Simulation summary

r2SCAN predicts that orthorhombic ordered Mg₀.₂₅Cd₀.₇₅Se₀.₅S₀.₅ (Cmm2, orthorhombic) has a density of 4.593 g/cm³, a mean distance to the nearest neighbour of 2.527 Å, a lattice constant a of 8.412 Å, a lattice constant b of 8.430 Å, a lattice constant c of 5.950 Å and a mean distance from S to its 4 nearest neighbours of 2.537 Å.

r2SCAN predicts that Nb3W2Al (P4/mmm) has a density of 11.06 g/cm³, a mean distance to the nearest neighbour of 2.781 Å, a lattice constant a of 3.300 Å, a lattice constant c of 9.278 Å and a mean distance from the Nb site to its 14 nearest neighbours of 2.985 Å.

r2SCAN gives tetragonal Au-Ag-Al compound AuAgAl₂ (P4/mmm, tetragonal) a density of 9.116 g/cm³, a mean distance to the nearest neighbour of 2.781 Å, a lattice constant a of 3.388 Å, a lattice constant c of 5.696 Å and a mean distance from the Au site to its 8 nearest neighbours of 2.776 Å.

r2SCAN gives SrAuZn2Ga (Imm2) a density of 7.767 g/cm³, a mean distance to the nearest neighbour of 2.729 Å, a lattice constant a of 4.373 Å, a lattice constant b of 4.387 Å, a lattice constant c of 10.81 Å and a mean distance from the Au site to its 5 nearest neighbours of 2.629 Å.

r2SCAN gives TaRh7 (Fm-3m) a density of 13.27 g/cm³, a mean distance to the nearest neighbour of 2.711 Å, a lattice constant a of 7.669 Å and a mean distance from the Ta site to its 12 nearest neighbours of 2.711 Å.

r2SCAN gives Ba2CuO4 (I4/mmm) a density of 6.436 g/cm³, a mean distance to the nearest neighbour of 2.161 Å, a lattice constant a of 4.007 Å, a lattice constant c of 12.93 Å and a mean distance from the Cu site to its 6 nearest neighbours of 1.968 Å. When Ba2CuO4 (I4/mmm) is measured, a = 3.85, c = 14.6 Å (film).

HSE06 predicts that rhombohedral Al₄ZnSb₄S (R3m, rhombohedral) has a density of 4.155 g/cm³, a mean distance to the nearest neighbour of 2.562 Å, a lattice constant a of 4.298 Å, a lattice constant c of 51.90 Å and a mean distance from the Zn site to its 4 nearest neighbours of 2.593 Å.

r2SCAN predicts that orthorhombic ordered Sn₀.₂₅Si₀.₇₅O₂ (Pmmm, orthorhombic) has a density of 5.151 g/cm³, a mean distance to the nearest neighbour of 1.799 Å, a lattice constant a of 2.803 Å, a lattice constant b of 6.140 Å, a lattice constant c of 6.200 Å and a mean distance from the Sn site to its 6 nearest neighbours of 1.972 Å.

PBEsol predicts that trigonal Mn-Al compound Mn₇Al₂ (P3̄m1, trigonal) (remark: doubtful) has a density of 7.264 g/cm³, a mean distance to the nearest neighbour of 2.356 Å, a lattice constant a of 3.974 Å, a lattice constant c of 7.330 Å and a mean distance from the Mn site to its first shell of neighbours of 2.495 Å.

r2SCAN+rVV10 gives trigonal Si₂GeSSe₅ (P3m1, trigonal) a density of 4.751 g/cm³, a mean distance to the nearest neighbour of 2.465 Å, a lattice constant a of 3.491 Å, a lattice constant c of 18.40 Å and a mean distance from the Si site to its 6 nearest neighbours of 2.466 Å.

r2SCAN predicts that hexagonal Ti₃Zr₃Ge₂Sb (P6̄2m, hexagonal) has a density of 6.662 g/cm³, a mean distance to the nearest neighbour of 2.749 Å, a lattice constant a of 7.167 Å, a lattice constant c of 3.834 Å and a mean distance from the Sb site to its 9 nearest neighbours of 2.778 Å.

r2SCAN predicts that tetragonal ZnLiPSe₄ (I4̄, tetragonal) has a density of 3.992 g/cm³, a mean distance to the nearest neighbour of 2.298 Å, a lattice constant a of 6.075 Å, a lattice constant c of 9.449 Å and a mean distance from the Se site to its first shell of neighbours of 2.215 Å.